At the DD-PBE0 on HSE06 geometries level, the point defect Osᵢ in diamond cubic Si (charge +1, spin 1/2, about D2d symmetry, nucleus: Si with 4 Si at 2.35 Å, 5.95 Å from the atom with the most spin, mean of 4 alike) (remark: sensitive to the k-mesh; the isotropic part lacks core polarization) shows an isotropic ²⁹Si hyperfine parameter A_iso of -7.99 MHz and a ²⁹Si dipolar hyperfine coupling T (A∥ = a_iso + 2T) of -0.90 MHz.
At the PBEsol on HSE06 geometries level, a nearest-neighbor Cᵢ–Nᵢ pair in 4H-SiC (4H polytype, charge 0, spin 1/2, about C1 symmetry, nucleus: Si with 4 C at 1.85 to 1.91 Å, 2.44 Å from the atom with the most spin, mean of 2 alike) (remark: this charge is never the stable one; the isotropic part lacks core polarization) shows an isotropic ²⁹Si hyperfine parameter A_iso of -41.7 MHz and a ²⁹Si dipolar hyperfine coupling T (A∥ = a_iso + 2T) of -3.14 MHz.
According to PBEsol on HSE06 geometries, C on Si's site next to P on Si's site in α-quartz SiO2 (P3221) (charge 0, spin 1/2, about C1 symmetry, nucleus: Si with 4 O at 1.61 to 1.62 Å, 2.89 Å from the atom with the most spin) (remark: this charge is never the stable one; the isotropic part lacks core polarization) has an isotropic ²⁹Si hyperfine parameter A_iso of -14.0 MHz and a ²⁹Si dipolar hyperfine coupling T (A∥ = a_iso + 2T) of -2.15 MHz.
According to HSE06, P on N's site in beta-Si3N4 (P63/m) (charge -1, spin 1/2, on the N site with 3 Si at a mean 1.74 Å, about C1 symmetry, nucleus: Si with 4 N at 1.70 to 1.74 Å, 3.19 Å from the atom with the most spin) (remark: this charge is never the stable one; the isotropic part lacks core polarization) has an isotropic ²⁹Si hyperfine parameter A_iso of -121 MHz and a ²⁹Si dipolar hyperfine coupling T (A∥ = a_iso + 2T) of -6.94 MHz.